DFT results

When orthorhombic La4CuAu2Ge (Pmm2) is calculated with optB88-vdW, the density of states N(E) averaged over approximately EF ± 0.4 eV is 0.967 states/eV per atom.
When solid hydrogen peroxide (HO) (+0.8% biaxial strain in the (110) plane) is calculated with HSE06+D3, the strain component in the direction normal to (110) is -0.445 %.
We ran r2SCAN on rhombohedral ordered Ge0.3Si0.7 (R3m) (+1.5% biaxial strain in the (0001) plane, other dimensions held) and found that its wavenumber of the lowest-lying optical phonon at the Brillouin zone centre (negative if imaginary) is 66.31 cm^-1.
We ran HSE06 on tetragonal ScRhCu2 (P4/mmm) (remark: without LO-TO splitting) and found that its maximum zone-center phonon frequency (no LO-TO splitting) is 250 cm^-1.